otherwise bare Si(001)-(2×1) strained +3.0% in plane, reaction Cl* + H* → HCl(g) (recombinative desorption) at neighbouring atoms of two dimers in one row (Si-Cl and Si-H), 2.51 nm² surface cell
functional: transition-state theory on r2SCAN+rVV10
remark: this method missed its lab check on barriers; a bare dimer is flat rather than buckled in some state; a lower path may exist; on this stretched face a flat dimer may be lower; the products lie above the transition state; the saddle may be that of another motion
log10(k/s⁻¹) at 400 °C: -5.5
log10(k/s⁻¹) at 600 °C: -1.0
log10(k/s⁻¹) at 800 °C: 1.8
log10(k/s⁻¹) at 1000 °C: 3.7

a-SiO2 surface, OH coverage 4.1 nm⁻², etch step (*O)SiF3 + HF(g) + H2O(g) → *OH + H2O(g) + SiF4(g) (HF breaking the last Si-O back bond, with H2O as the proton's relay; once the site has reacted with 2 HF), four-coordinate silicon site, initial bond distances 1.57, 1.57 and 1.57 Å to fluorine and 1.59 Å to oxygen, 1.45 nm² cell
functional: transition-state theory on ωB97M-V//r2SCAN+rVV10
remark: r2SCAN+rVV10 missed its lab check on barriers; one patch of a glass that a learned potential made; one site of one small amorphous model; the products lie above the transition state; the surface is metastable, as it has a lower form
log10 k (k in s⁻¹) at 25 °C, starting from the adsorbed state: 4.0
log10 k (k in s⁻¹) at 250 °C, starting from the adsorbed state: 7.8
log10 k (k in s⁻¹) at 600 °C, starting from the adsorbed state: 9.9

otherwise clean adatom-terminated Si(111)(2×2), reaction CH3* + H* → CH4(g) (recombinative desorption) at an adatom and the nearest rest atom (Si-CH3 and Ge-H), 1.54 nm² surface cell
functional: transition-state theory on RPBE//r2SCAN+rVV10
remark: r2SCAN+rVV10 missed its lab check on barriers
log10(k/s⁻¹) at 400 °C: -5.0
log10(k/s⁻¹) at 600 °C: -0.2
log10(k/s⁻¹) at 800 °C: 2.8
log10(k/s⁻¹) at 1000 °C: 4.9

germanium (100)-(2×1) with a single bromine on each dimer atom, etch step (*Ge)2(*GeBr)GeBr → the surface without it + GeBr2(g) (GeBr2 leaving, with its neighbour's Br), 1.28 nm² surface cell
functional: transition-state theory on r2SCAN+rVV10
remark: this method missed its lab check on barriers; for the first to leave a perfect terrace; the products lie above the transition state
log10(k/s⁻¹) for barrier crossing at 25 °C: -36.9
log10(k/s⁻¹) for barrier crossing at 250 °C: -14.6
log10(k/s⁻¹) for barrier crossing at 600 °C: -2.7

H-terminated Si0.75Ge0.25(001)-(2×1) at the in-plane lattice parameter of Si (−1.0% strain), reaction H* + H* → H2(g) (recombinative desorption) at neighbouring atoms of two dimers in one row (Si-H and Si-H), 2.36 nm² surface cell
functional: transition-state theory on HSE06-D3(BJ)//r2SCAN+rVV10
remark: r2SCAN+rVV10 missed its lab check on barriers; one random arrangement of the alloy
log10(k/s⁻¹) at 400 °C: -2.9
log10(k/s⁻¹) at 600 °C: 1.0
log10(k/s⁻¹) at 800 °C: 3.5
log10(k/s⁻¹) at 1000 °C: 5.3

Re(0001) + 8.6 O nm⁻² (terrace), etch step *ReO + *O → ReO2(g) (the Re is an adatom, and takes O from the terrace), 1.05 nm² surface cell
functional: transition-state theory on RPBE//r2SCAN+rVV10
remark: not checked against measurements; the products lie above the transition state
log10(k/s⁻¹) for barrier crossing at 25 °C: -2.4
log10(k/s⁻¹) for barrier crossing at 250 °C: 4.0
log10(k/s⁻¹) for barrier crossing at 600 °C: 7.4

otherwise H-covered 4H-SiC(0001), reaction BH2* → BH* + H* (decomposition of an adsorbed fragment; the group's H moves to a surface Si atom that is two bonds from its site) at two neighbouring top atoms (Si-BH2 and bare Si), 0.98 nm² cell
functional: transition-state theory on HSE06-D3(BJ)//r2SCAN+rVV10
remark: r2SCAN+rVV10 missed its lab check on barriers
log10(k/s⁻¹) at 1100 °C: 10.5
log10(k/s⁻¹) at 1350 °C: 10.8
log10(k/s⁻¹) at 1600 °C: 11.1

W(110) with 0.9 O per nm² on its terrace, etch step *W + *O → WO(g) (the W is an adatom, and takes O from the terrace), 1.13 nm² cell
functional: transition-state theory on rev-vdW-DF2//r2SCAN+rVV10
remark: not checked against measurements; a higher saddle may lie on the way; the products lie above the transition state
log10(k/s⁻¹) for barrier crossing at 25 °C: -9.3
log10(k/s⁻¹) for barrier crossing at 250 °C: 0.1
log10(k/s⁻¹) for barrier crossing at 600 °C: 5.1

otherwise H-covered Si(001)-2×1, with one P atom just under the site, reaction SiHCl3(g) → SiHCl2* + Cl* (dissociative adsorption) at the two atoms of one dimer (bare Si and bare Si), 2.36 nm² cell
functional: transition-state theory on HSE06-D3(BJ)//r2SCAN+rVV10
remark: r2SCAN+rVV10 missed its lab check on barriers
log10 k (s⁻¹) for barrier crossing from the adsorbed state, 800 °C: 10.1
log10 k (s⁻¹) for barrier crossing from the adsorbed state, 1000 °C: 10.3

amorphous InGaZnO4 with 6.9 OH per nm², reaction O-H* + SiCl4 → O-SiCl3* + HCl (first ligand exchange), 1.16 nm² cell
functional: transition-state theory on r2SCAN+rVV10
remark: this method missed its lab check on barriers; a higher saddle may lie on the way; one patch of a glass that a learned potential made
log10 k for the surface reaction of the adsorbed reactant (k in s⁻¹, 100 °C): 5.5
log10 k for the surface reaction of the adsorbed reactant (k in s⁻¹, 200 °C): 7.3
log10 k for the surface reaction of the adsorbed reactant (k in s⁻¹, 300 °C): 8.4
log10 k for the surface reaction of the adsorbed reactant (k in s⁻¹, 400 °C): 9.2

Rh(111) + 1.0 F nm⁻² (terrace), etch step *RhF + *F → RhF2(g) (the Rh is an adatom, and takes F from the terrace), 0.99 nm² surface cell
functional: transition-state theory on rev-vdW-DF2//r2SCAN+rVV10
remark: not checked against measurements; a higher saddle may lie on the way; its electronic state is in doubt; r2SCAN+rVV10's magnetism here may be an artefact; the products lie above the transition state
log10(k/s⁻¹) for barrier crossing at 25 °C: 10.2
log10(k/s⁻¹) for barrier crossing at 250 °C: 11.2
log10(k/s⁻¹) for barrier crossing at 600 °C: 11.8

hydroxylated bixbyite In2O3(111), with 3.4 bridging OH per nm², reaction OH* + aniline → NHPh* + H2O (surface group's replacement), 1.78 nm² cell
functional: transition-state theory on rev-vdW-DF2//r2SCAN+rVV10
remark: not checked against measurements; a higher saddle may lie on the way; the product isn't quite the equation's; the products lie above the transition state
log10 k (s⁻¹) for barrier crossing from the adsorbed state, 100 °C: 5.5
log10 k (s⁻¹) for barrier crossing from the adsorbed state, 200 °C: 7.1
log10 k (s⁻¹) for barrier crossing from the adsorbed state, 300 °C: 8.1
log10 k (s⁻¹) for barrier crossing from the adsorbed state, 400 °C: 8.9